Computed values

crystal  space group  functional  remark  mixing energy relative to Mg2OS and Zn2OS in the Pmmn structure [meV atom⁻¹]
orthorhombic ordered Mg1.5Zn0.5OS  Pmm2  RPA@r2SCAN  doubtful: the cell and its end members may not have kept one structure  -25.15